Simulation summary

We ran r²SCAN+rVV10 on triclinic C10H16Cl2N4O8 (No. 2) and found that its bulk modulus is 18 GPa.
We ran DFT (r2SCAN) on tetragonal Ag4PdF5 (No. 87) and found that its bulk modulus is 66 GPa.
We ran DFT (r2SCAN) on tetragonal Pt5CdAs (No. 123) and found that its bulk modulus is 205 GPa.
When tetragonal MgHf2Zr3 (No. 123) is calculated with DFT (r2SCAN), the bulk modulus is 77 GPa.
When Sc5TiAu4 (P4/mmm) is calculated with DFT (r2SCAN), the bulk modulus is 101 GPa.
When Ag2Ga2GeO6 (C2/m) is calculated with DFT (r2SCAN), the bulk modulus is 125 GPa.
We ran DFT (r2SCAN) on D019 Mn3Ga (No. 194) and found that its bulk modulus is 86 GPa.
When La3Rh7Pd2 (R-3m) is calculated with DFT (r2SCAN), the bulk modulus is 154 GPa.
We ran DFT (r2SCAN) on rhombohedral NdIr3 (No. 166) and found that its bulk modulus is 211 GPa.
When VCr3Mn2 (Cm) is calculated with DFT (r2SCAN), the bulk modulus is 84 GPa.
We ran DFT (r2SCAN) on orthorhombic LaMg5Ni2 (No. 71) and found that its bulk modulus is 54 GPa.
When MnNi2Pd6 (C2/m) is calculated with DFT (r2SCAN), the bulk modulus is 167 GPa.